Formula  Symmetry  System  Functional  Remark  Result
ordered In0.5Al0.5P  P-4m2, #115  In monovacancy (VIn)  r²SCAN with HSE06 band edges  -  emission width at 300 K (electron capture at charge -1) 0.29 eV
antiferroelectric sodium cyanide (101)  -  terminated by CN over Na  r2SCAN meta-GGA  -  outer atoms move out from slab middle (N) -0.14 Å; outer atoms move out from slab middle (C) -0.13 Å
wurtzite gallium antimonide (11-20)  P63mc, #186  terminated by GaSb over GaSb  r²SCAN+rVV10  -  tensile surface stress averaged over directions 0.3 N/m
strontium stannate  Cmcm, #63  Sn monovacancy (VSn)  r²SCAN with HSE06 band edges  -  emission width at 300 K (electron capture at charge 0) 0.70 eV
m-hafnia  -  complex formed by a Sc atom occupying a Hf lattice site and a Ba atom occupying a Hf lattice site (ScHf–BaHf)  HSE06 hybrid DFT  the host may rearrange around Ba_Hf–Sc_Hf(0); shallow levels aren't counted  highest stable charge 0 e
KC6O3NH2Cl2 (001)  P-1, #2  terminated by Cl over H  r²SCAN+rVV10  -  outer atoms move out from slab middle (Cl) 0.00 Å
Co4Mn3Ge (101)  I4/mmm, #139  terminated by Co over Mn, Co, Mn, Co and Mn  r2SCAN meta-GGA  -  work function 4.21 eV
Hf3GeO8  P-43m, #215  Cr atom occupying a Hf lattice site (CrHf)  r²SCAN with HSE06 band edges  -  zero phonon line (electron capture at charge 0) 3.86 eV; relaxation energy (electron capture at charge 0) 1.28 eV; mean phonon energy (electron capture at charge 0) 59 meV; lower bound on the Huang Rhys factor (electron capture at charge 0) 21.7; classical barrier to nonradiative capture (electron capture at charge 0) 1.29 eV; emission peak if radiative (electron capture at charge 0) 2.57 eV
RbVO2(SeO4)·3H2O  P21  (100) surface, ending in H over O and O  r2SCAN meta-GGA  -  outer atoms move out from slab middle (H) -0.85 Å
Y3InO6  R-3  Sn on In's site, site 3a at 0 0 0, in the growth that favours it most  r²SCAN with HSE06 band edges  -  formation energy with Fermi level in mid gap -0.54 eV
bixbyite yttria  -  complex formed by a N atom occupying an O lattice site and a Ca atom occupying an Y lattice site (NO–CaY)  HSE06 hybrid DFT  -  transition level above valence band (+3/+2) 1.41 eV; transition level below conduction band (+3/+2) 4.25 eV; transition level above valence band (+2/+1) 2.08 eV; transition level below conduction band (+2/+1) 3.58 eV; transition level above valence band (+1/-1) 2.15 eV; transition level below conduction band (+1/-1) 3.51 eV
scandium carbodiimide  R-3c, #167  N monovacancy (VN)  DD-RSH-CAM  -  transition level above valence band (+1/0) 4.63 eV; transition level below conduction band (+1/0) 1.35 eV; transition level above valence band (0/-2) 4.91 eV; transition level below conduction band (0/-2) 1.07 eV
zincblende zinc sulphide  -  interstitial H (H(i))  HSE06 hybrid DFT  -  transition level above valence band (+1/-1) 2.25 eV; transition level below conduction band (+1/-1) 1.12 eV
Cu2MgSiSe2S2  Fmm2  (112) surface, ending in MgSiSeS over Cu2SeS, from the bulk band edges  HSE06 hybrid DFT  -  ionization energy 5.98 eV
In2Ba (101)  Imma, #74  terminated by Ba over 2 In  r2SCAN meta-GGA  -  tensile surface stress averaged over directions 0.8 N/m
Nb3Sb2Te5  I-43m, #217  interstitial H (H(i))  r²SCAN with HSE06 band edges  -  transition level above valence band (+1/0) 1.10 eV; transition level below conduction band (+1/0) 0.15 eV